Na2BiNbO6 [R3] by DFT-PBEsol => volume 12.5 Å³/atom
Hf1 S8 Sn3 [P2/m], under biaxial strain of -0.5% in the (001) plane by PET-OMAD-S+D3(BJ) (machine-learned potential) => volume 20.9 Å³/atom
Mg2 O8 Pd3 [P6₃mc], +3.38% [11̄00]/[0001] shear strain by DFT-PBEsol => energy relative to the unstrained cell 1.694 meV/atom, shear stress 1.425 GPa
Ga3AlAs4 [P3m1], +1.5% uniaxial strain along [0001] by HSEsol => calculated band gap 1.29 eV; vs expt.: Ga0.75Al0.25As (alloy, F-43m): band gap 1.81 eV (film, 300 K, direct, reflectivity)
Mo1 Nb1 [Cmm2] by DFT (LDA) => energy of formation -0.07 eV/atom
Al2 S3 [Cc], under biaxial strain of -3% in the (001) plane by PBE0@PBE => calculated smallest direct gap 4.653 eV; vs expt.: unstrained Al2 S3 (α, P61): band gap 4.1 eV (300 K)
WMo3S8 [Imm2], -3% uniaxial strain along [001], other dimensions held by GFN1-xTB (tight binding) (remark: doubtful: it relaxed to a cell whose proportions differ from the given one's by over 8%) => calculated band gap 1.30 eV
Cu3 Ni3 Sn2 [Pmm2], under biaxial strain of -1% in the (001) plane by DFT-PBE (remark: doubtful) => strain normal to the (001) plane 1.408 %
Cd1 Ge1 Lu1 [P6₃/mmc], same cell size and shape as LuAuGe by DFT (r2SCAN) => density of states within about 0.2 eV of the Fermi level 0.386 states/eV per atom
As1 B4 N1 P2 [Amm2], at 4 GPa by DFT-PBEsol => volume 10.4 Å³/atom
Si2N2O [Cmc21] by DFT-PBEsol => calculated band gap 4.84 eV
FePtPdNi [Pmm2] by revPBE => density of states within about 0.4 eV of the Fermi level 0.908 states/eV per atom, spin polarisation near the Fermi level -53.61 %, largest spin moment on one atom 3.234 μB